orthorhombic CsC(010) surface (No. 62) (slab thickness = 9.8 Å) was studied in vdW-DF2 (remark: doubtful: it includes the strain energy of another functional's geometry), where its surface formation energy equals 0.26 J/m2.